Computed values

The reaction Al* + 3 F* + SiBr4(g) → Al vacancy + AlF2Br(g) + SiFBr3(g) at a top Al atom (originally bonded to 3 F and 3 O) on α-Al₂O₃(0001) slab with a fluorinated surface holding 10.2 F per nm² (on a reconstructed surface, cell area 1.37 nm²) was studied in RPBE//r²SCAN+rVV10 (remark: r2SCAN+rVV10 missed its lab check on which materials etch; the starting site has a lower form; the surface has many rebuilt forms, and lower ones may exist), where its ΔE_rxn per atom removed (overall reaction) equals 2.58 eV.
Within HSE06-D3(BJ)//r²SCAN+rVV10, the etch reaction HfF4(s) + 2 CF3COOH(g) → HfF2(CF3COO)2(g) + 2 HF(g) of bulk solid HfF₄ (C2/c) (remark: only r2SCAN+rVV10 has a lab check's verdict) is found to have a ΔE_rxn per atom removed (overall reaction) of 2.79 eV.
Within r²SCAN+rVV10, the reaction Hf* + 4 Cl* + iPrOH(g) → Hf vacancy + HfCl3(OiPr)(g) + HCl(g) at a top Hf atom (originally bonded to 4 O and 3 Cl) on chlorinated monoclinic HfO₂(1̄11) surface at a Cl coverage of 9.2 nm⁻² (simulation cell with a 1.31 nm² cross-section parallel to the surface) (remark: this method missed its lab check on which materials etch; includes the strain of a crowded layer; may include a rearrangement of the surface) is found to have a ΔE_rxn per atom removed (overall reaction) of 1.51 eV.
The reaction Hf* + 4 F* + 2 SiCl4(g) → Hf vacancy + HfF2Cl2(g) + 2 SiFCl3(g) at a top Hf atom (originally bonded to already come out onto the surface, 6.3 Å from its site, and has 6 F) on fluorinated (1̄11)-oriented slab of monoclinic HfO₂ with 18.3 × 10¹⁴ fluorine atoms per cm² (on a reconstructed surface, cell area 1.31 nm²) was studied in HSE06-D3(BJ)//r²SCAN+rVV10 (remark: r2SCAN+rVV10 missed its lab check on which materials etch; the surface has many rebuilt forms, and lower ones may exist; the surface is metastable, as it has a lower form), where its ΔE_rxn per atom removed (overall reaction) equals 2.02 eV.